DFT results

Compound & Case & Functional & Remark & Result \\
\hline
gaseous HSCH2CH2SH & name: 1,2-ethanedithiol & ωB97M-V//ωB97X-D3(BJ) & not checked against measurements; the ion is at best metastable & adiabatic electron affinity (the anion is in loosely held pieces) -0.29 eV; anion vertical detachment energy (the anion is in loosely held pieces) 2.94 eV \\
gaseous Te(iPr)2 & name: diisopropyltellurium & ωB97M-V//ωB97X-D3(BJ) & not checked against measurements; the ion is at best metastable & adiabatic electron affinity (the anion is in loosely held pieces) -0.09 eV \\
gaseous CH2NHMe & name: methylaminomethyl radical & ωB97M-V//ωB97X-D3(BJ) & more diffuse functions might bind the anion more; the ion is at best metastable & adiabatic electron affinity -0.52 eV \\
gaseous SiMeF2 & name: difluoro(methyl)silicon & B2GP-PLYP-D3(BJ)//ωB97X-D3(BJ) & - & adiabatic electron affinity 1.51 eV \\
gaseous Ru(OMe)3 & name: trimethoxoruthenium & r²SCAN-D4//ωB97X-D3(BJ) & not checked against measurements; a ground state's spin is unsure & adiabatic electron affinity 1.11 eV; anion vertical detachment energy 1.56 eV \\
gaseous Co(CO)(OH2) & name: aqua(carbonyl)cobalt & ωB97M-V//ωB97X-D3(BJ) & not checked against measurements; a ground state's spin is unsure; spin-contaminated & adiabatic electron affinity 0.19 eV \\
gaseous CF2SH & - & ωB97M-V//ωB97X-D3(BJ) & not checked against measurements & adiabatic electron affinity 1.54 eV \\
gaseous SO2H2 & name: dihydridodioxosulfur & B2GP-PLYP-D3(BJ)//ωB97X-D3(BJ) & the ion is at best metastable; a dipole-bound anion wouldn't show in this basis & adiabatic electron affinity -0.15 eV \\
gaseous TeOF4 & name: tetrafluorooxotellurium & CCSD(T)//ωB97X-D3(BJ) & - & adiabatic electron affinity 3.46 eV \\
gaseous Si(CF3)3 & name: tris(trifluoromethyl)silicon & ωB97M-V//ωB97X-D3(BJ) & - & adiabatic electron affinity 3.71 eV \\
gaseous WO2Et & name: ethyldioxotungsten & ωB97M-V//ωB97X-D3(BJ) & not checked against measurements & adiabatic electron affinity (the anion is rearranged) 3.08 eV \\
gaseous GaMe(NMe2)2 & name: bis(dimethylamido)(methyl)gallium & PBE0-D3(BJ)//ωB97X-D3(BJ) & not checked against measurements; the ion is at best metastable & adiabatic electron affinity -0.05 eV; anion vertical detachment energy 0.78 eV \\
gaseous MnI(CO)5 & name: pentacarbonyliodomanganese & ωB97M-V//ωB97X-D3(BJ) & not checked against measurements & adiabatic electron affinity 1.41 eV \\
gaseous Ni(CO)2(OH2) & name: aquadicarbonylnickel & ωB97M-V//ωB97X-D3(BJ) & not checked against measurements; the double hybrid and the other functionals disagree & adiabatic electron affinity (the anion is in loosely held pieces) 0.40 eV; anion vertical detachment energy (the anion is in loosely held pieces) 1.10 eV \\
gaseous Hf(OMe)3(SMe) & name: (methanethiolato)trimethoxohafnium & ωB97M-V//ωB97X-D3(BJ) & not checked against measurements; the ion is at best metastable; a dipole-bound anion wouldn't show in this basis & adiabatic electron affinity -0.37 eV \\
gaseous HfEt & name: ethylhafnium & PBE0-D3(BJ)//ωB97X-D3(BJ) & not checked against measurements; more diffuse functions might bind the anion more; the ion is at best metastable & adiabatic electron affinity 0.19 eV; anion vertical detachment energy 0.23 eV \\
gaseous Si(CF3)F2 & name: difluoro(trifluoromethyl)silicon & ωB97M-V//ωB97X-D3(BJ) & - & adiabatic electron affinity 2.82 eV \\
gaseous Si(SiH3)F3 & name: trifluoro(silyl)silane & PBE0-D3(BJ)//ωB97X-D3(BJ) & not checked against measurements; the ion is at best metastable & adiabatic electron affinity 0.10 eV; anion vertical detachment energy 1.54 eV \\
gaseous Mo(NtBu)2Me & name: bis(tert-butylimido)(methyl)molybdenum & PBE0-D3(BJ)//ωB97X-D3(BJ) & not checked against measurements; a ground state's spin is unsure & adiabatic electron affinity 0.99 eV; anion vertical detachment energy 1.11 eV \\
gaseous CF3OCH3 & name: methyl trifluoromethyl ether & ωB97M-V//ωB97X-D3(BJ) & not checked against measurements & adiabatic electron affinity (the anion is in loosely held pieces) 0.47 eV \\
gaseous PtI2 & name: platinum diiodide & ωB97M-V//ωB97X-D3(BJ) & not checked against measurements & adiabatic electron affinity 3.77 eV \\
gaseous BFCl2 & name: dichlorofluoroborane & PBE0-D3(BJ)//ωB97X-D3(BJ) & not checked against measurements & adiabatic electron affinity 0.26 eV; anion vertical detachment energy 1.81 eV \\
gaseous Mo(acac)2 & name: bis(acetylacetonato)molybdenum & PBE0-D3(BJ)//ωB97X-D3(BJ) & not checked against measurements; a ground state's spin is unsure & adiabatic electron affinity (the anion is rearranged) 0.57 eV; anion vertical detachment energy (the anion is rearranged) 1.58 eV \\
gaseous Ti(NCO)(OMe)2 & name: (isocyanato)dimethoxotitanium & ωB97M-V//ωB97X-D3(BJ) & not checked against measurements; a ground state's spin is unsure & adiabatic electron affinity 0.73 eV \\
gaseous HfF2(OH)2 & name: difluorodihydroxohafnium & r²SCAN-D4//ωB97X-D3(BJ) & not checked against measurements; the ion is at best metastable; a dipole-bound anion wouldn't show in this basis & adiabatic electron affinity -0.19 eV \\
gaseous Zn(NHtBu)2 & name: bis(tert-butylamido)zinc & B2GP-PLYP-D3(BJ)//ωB97X-D3(BJ) & not checked against measurements; the ion is at best metastable & adiabatic electron affinity -0.20 eV; anion vertical detachment energy 0.80 eV \\
gaseous CH3CH2NHCH2 & - & ωB97M-V//ωB97X-D3(BJ) & not checked against measurements; the ion is at best metastable & adiabatic electron affinity -0.37 eV \\
gaseous SiCpF & name: (cyclopentadienyl)fluorosilicon & B2GP-PLYP-D3(BJ)//ωB97X-D3(BJ) & not checked against measurements; the ion is at best metastable & adiabatic electron affinity (the anion is rearranged) 0.10 eV; anion vertical detachment energy (the anion is rearranged) 0.86 eV \\
gaseous Fe(CO)3(OH2) & name: aquatricarbonyliron & B2GP-PLYP-D3(BJ)//ωB97X-D3(BJ) & not checked against measurements; the double hybrid and the other functionals disagree; spin-contaminated; a ground state's spin is unsure; an electronic state is unsure & adiabatic electron affinity (the anion is in loosely held pieces) 0.03 eV \\
gaseous SiHFClBr & name: bromochlorofluorosilane & ωB97M-V//ωB97X-D3(BJ) & not checked against measurements & adiabatic electron affinity 0.46 eV; anion vertical detachment energy 2.61 eV \\
gaseous Co(CO)(NO)(NCMe) & name: (acetonitrile)(carbonyl)(nitrosyl)cobalt & PBE0-D3(BJ)//ωB97X-D3(BJ) & not checked against measurements; the ion is at best metastable & adiabatic electron affinity 0.51 eV; anion vertical detachment energy 0.70 eV \\
gaseous IrCl3(NH2) & name: amidotrichloroiridium & CCSD(T)//ωB97X-D3(BJ) & not checked against measurements; a ground state's spin is unsure & adiabatic electron affinity 3.81 eV; anion vertical detachment energy 4.08 eV \\